DFT results

Q: What does GGA-PBEsol give for MgSc2HfO6 (R-3, no. 148) (remark: doubtful)?
A: The electron effective mass is 2.96 m₀.

Task: estimate the WC result for ScTlS2 (R-3m, no. 166).
Answer: electron effective mass 0.85 m₀